{"formula": "decomposition of surface-bound H2 to 2 surface-bound hydrogen atoms on Ru(0001) already carrying 13.8 H per nm²", "case": "cell cross-section 1.02 nm^2", "xc": "RPBE//rev-vdW-DF2", "remark": "not checked against measurements", "ΔE_r (each adsorbed species calculated separately) [eV]": -0.73}